First-principles data

crystal & system & functional & remark & net Bader charge per unit area on the bottom WC layer [e/nm²] & net sheet charge density of the upper Ru (Bader partitioning) [e/nm²] \\
\hline
W-terminated WC-type WC(0001) / hcp Ru(0001) junction & bottom layer named first, 13:16 surface-cell coincidence, residual strain ≤ 1.5%, close-packed rows at 14° to those of the preceding crystal & r2SCAN & an idealized interface & 3.6 & -3.6 \\